* C5H5 overlayer on Si-terminated NiSi2(111), slab cell with a surface area of 1.54 nm²: r2SCAN+rVV10//rev-vdW-DF2 (remark: not checked against measurements) ΔEf per adsorbate at 0.7 nm^-2 vs. CH4(g) and H2(g), mean 5.87 eV, ΔEf per adsorbate at 1.3 nm^-2 vs. CH4(g) and H2(g), mean 5.93 eV, ΔEf per adsorbate at 2.0 nm^-2 vs. CH4(g) and H2(g), mean 5.95 eV, ΔEf per adsorbate at 2.6 nm^-2 vs. CH4(g) and H2(g), mean 5.99 eV, ΔEf per adsorbate at 3.9 nm^-2 vs. CH4(g) and H2(g), mean 6.10 eV, ΔEf per adsorbate at 5.2 nm^-2 vs. CH4(g) and H2(g), mean 6.56 eV
* interstitial O at the coincidence interface of Si-terminated NiSi2(111) with Ti-terminated TiN(111), one solute atom per 0.88 nm², matched at 7:12 surface cells, rotated by 10.9°, TiN strained by -2.8% and -2.8%: RPBE (remark: the same calculation in r2SCAN missed its lab check; an idealized interface, with no sites tried inside the TiN; the conductor would break within itself first) Rice-Wang change in work of separation per solute atom, solute on the NiSi2 fracture surface (negative if embrittling) 0.22 eV
* dissociation of an isolated RuCl3(NH2) molecule into RuCl2(NH2) and Cl⁻ upon capture of a free electron: CCSD(T)//ωB97X-D3(BJ) (remark: not checked against measurements; some of this molecule's thresholds have a large triples correction) 0 K thermochemical limit for the reaction -0.84 eV
* Pd2Al3 in P-3m1, 0.2 at.% excess Pd: RPBE + transition-state theory with r2SCAN vibrations (remark: the same calculation in r2SCAN missed its lab check on diffusion in compounds; a lower path may exist) Ea(Pd, ∥ c, 300 °C) for net transport, non-tracer 3.52 eV, lg D of Pd parallel to c at 100 °C, mass-transport diffusivity rather than tracer diffusivity, D in cm² s⁻¹ -44.3, lg D of Pd parallel to c at 300 °C, mass-transport diffusivity rather than tracer diffusivity, D in cm² s⁻¹ -27.8, lg D of Pd parallel to c at 400 °C, mass-transport diffusivity rather than tracer diffusivity, D in cm² s⁻¹ -23.2
* reaction AlHBr2(a) → AlHBr(a) + Br(a) on Al-terminated γ-TiAl(110): harmonic transition-state theory on rev-vdW-DF2 (remark: this method missed its lab check on barriers) log10(k1/s⁻¹), forward step, T = 200 °C 9.2, log10(k1/s⁻¹), forward step, T = 300 °C 9.8, log10(k1/s⁻¹), forward step, T = 400 °C 10.2, log10 of the reverse reaction rate per site in s⁻¹ at unit coverages and 300 °C 11.7, log10 of the reaction probability per gas-surface collision at 300 °C 0.0
* Pd2/Mo(110), lowest-energy isomer identified, without surface reaction: r2SCAN+rVV10 (remark: this method missed its lab check; this method wrongly makes the bulk metal magnetic) energy per atom above the bulk-metal reference -0.43 eV
* amorphous In-Ga-Zn-O (In:Ga:Zn = 1:1:2), Ga atom (bonded to 4 O; 2.84 Å from the defect) at interstitial H (charge +1; as a hydroxyl; nearest metals Zn at 2.3 Å, In at 2.6 Å, In at 2.8 Å, Ga at 2.8 Å and Zn at 3.3 Å): r²SCAN (remark: not checked against measurements; a learned potential made the glass; without the cell's charged background, about 0.2 eV higher per unit of positive charge; with the core hole its sign may differ) Ga 1s binding energy shift without final-state effects, relative to the Ga average in the defect-free film -0.01 eV, initial-state ΔBE(Ga 1s) vs. the same atom without the defect 0.11 eV
* otherwise H-terminated Si(110), band of the antisymmetric deformation of SiH3 bonded to Ge (4 modes per cell) at the reacting site after the step Si2H6(g) → SiH3* + SiH3* (at two bonded surface atoms (bare Ge and bare Ge)), 1.3 nm² per periodic cell: rev-vdW-DF2 (remark: not checked against measurements; the product may have lower forms) IIR per cell (E ⊥ surface) 4.3 km/mol